PBEsol gives VCu (P2_1/m) an a-axis lattice constant of 2.400 angstrom, a cell length b of 4.207 angstrom, a lattice constant c of 4.792 angstrom, a ρ_calc of 7.880 g/cc, a ⟨dNN⟩ of 2.400 angstrom and a lattice angle β of the conventional cell of 94.17 °.
r2SCAN gives ScCa2BiO6 (R3) an a-axis lattice constant of 5.665 angstrom, a lattice constant c of 14.27 angstrom, a ρ_calc of 5.401 g/cc, a ⟨dNN⟩ of 2.122 angstrom, a minimum distance from Ca to its nearest neighbors of 2.328 angstrom and a maximum distance from Ca to its first-shell neighbors of 2.487 angstrom.
r2SCAN predicts that MgZnO2 (P-4m2) (+2% [001] uniaxial strain) has an a-axis lattice constant of 3.212 angstrom, a lattice constant c of 4.592 angstrom, a ρ_calc of 4.264 g/cc, a ⟨dNN⟩ of 1.969 angstrom, a minimum distance from Mg to its nearest neighbors of 1.963 angstrom and a maximum distance from Mg to its first-shell neighbors of 1.963 angstrom.
HSE06 gives Cu2Ga2STe3 (C2) (+2% equibiaxial strain in (001)) an a-axis lattice constant of 13.21 angstrom, a cell length b of 6.028 angstrom, a lattice constant c of 5.785 angstrom, a ρ_calc of 5.482 g/cc, a ⟨dNN⟩ of 2.455 angstrom and a minimum distance from Ga to its nearest neighbors of 2.368 angstrom.
r2SCAN gives YRu2P2 (Fmmm) an a-axis lattice constant of 5.704 angstrom, a cell length b of 5.703 angstrom, a lattice constant c of 9.563 angstrom, a ρ_calc of 7.537 g/cc, a ⟨dNN⟩ of 2.490 angstrom and a Ru–neighbour distance averaged over the 4 closest atoms of 2.339 angstrom.
r2SCAN+rVV10 predicts that Cu2Bi2O2SSe (P4mm) has an a-axis lattice constant of 3.877 angstrom, a lattice constant c of 8.750 angstrom, a ρ_calc of 8.687 g/cc and a ⟨dNN⟩ of 2.350 angstrom.
r2SCAN gives AgCuAl6 (P4/mmm) an a-axis lattice constant of 5.608 angstrom, a lattice constant c of 3.967 angstrom, a ρ_calc of 4.436 g/cc and a ⟨dNN⟩ of 2.755 angstrom.
r2SCAN predicts that CdZnSSe (R3m) (-1.5% [0001] uniaxial strain) has an a-axis lattice constant of 4.065 angstrom, a lattice constant c of 20.00 angstrom, a ρ_calc of 5.026 g/cc, a ⟨dNN⟩ of 2.451 angstrom, a minimum distance from Se to its nearest neighbors of 2.426 angstrom and a maximum distance from Se to its first-shell neighbors of 2.588 angstrom.